First-principles data

Cl9K2Nb3 (C2/m)
functional: r2SCAN+rVV10
average volume per atom: 24.8 Å^3/atom

Rh3Sn (I4/mmm)
functional: r2SCAN
volume-normalized absorption cross section of a small nanosphere in water (400–700 nm): 11 μm²/μm³
volume-normalized absorption cross section of a small nanosphere in water (700–1350 nm): 3.1 μm²/μm³

Ag3Ba2Bi4Sn (P-4m2), 119Sn Mössbauer parameters
functional: r2SCAN+rVV10
Sn Mössbauer isomer shift with respect to CaSnO3 or SnO2: 2.65 mm/s
Sn Mössbauer ΔE_Q: 1.44 mm/s
principal EFG component V_zz at the Sn site: -17.3 ×10²¹ V/m²
(V_xx − V_yy)/V_zz at the Sn site: 0.00

Au4LaZn6 (P-6m2)
functional: r2SCAN
g(E_F): 0.41 per eV per atom

HgO8Rb2Zr3 (R3m)
functional: r2SCAN
formation energy from the elements: -2.74 eV/atom

C4H6FKN2O6S (P-1)
functional: r2SCAN+rVV10
distance to the convex hull: 135 meV per atom
cohesive energy of the solid: 4.59 eV/atom
mass density: 2.11 g/cm^3

Pt6TaY (P4/mmm)
functional: r2SCAN
second-order elastic constant C11: 340 GPa
second-order elastic constant C12: 170 GPa
second-order elastic constant C13: 167 GPa
second-order elastic constant C33: 333 GPa
second-order elastic constant C44: 112 GPa
second-order elastic constant C66: 123 GPa

ClSe4Tc3 (P-1)
functional: r2SCAN+rVV10
in-plane electron effective mass: 0.88 m_0
density of states effective mass for electrons: 2.7 m_0
CB effective density of states at 300 K: 1.1e+20 cm^-3
energy distance from the lowest conduction band to the next: 0.37 eV
effective mass (holes): 0.68 m_0
effective hole mass in the layer plane: 0.67 m_0

Br2Cl6Na3Re (C2/m)
functional: r2SCAN+rVV10
magnetic moment at the Re site: 1.28 μ_B
magnetic moment at the Br site: -0.03 μ_B

PtRu6Ta5 (Immm)
functional: r2SCAN
bulk modulus B_0: 276 GPa

Sr3GeO5 (I4cm)
functional: r2SCAN
Ge 4s electron count per atom (filled states): 0.5
VBM-referenced center of mass of the occupied Ge 4s partial DOS: -7.41 eV
Ge 4p electron count per atom (filled states): 1.0
VBM-referenced center of mass of the occupied Ge 4p partial DOS: -4.69 eV
O 2p electron count per atom (filled states): 5.2
VBM-referenced center of mass of the occupied O 2p partial DOS: -2.56 eV

Ir6ScTi5 (Immm)
functional: r2SCAN
plasma energy: 4.04 eV
v_F,rms: 3.31 ×10⁵ m/s
ρ_0λ product: 11.8 ×10⁻¹⁶ Ω m²
minimum plasma energy ħω_p: 3.70 eV
Drude plasma energy (maximum over directions): 4.63 eV
electrical resistivity times electron mean free path (ρ·λ) for transport along the best axis: 7.80 ×10⁻¹⁶ Ω m²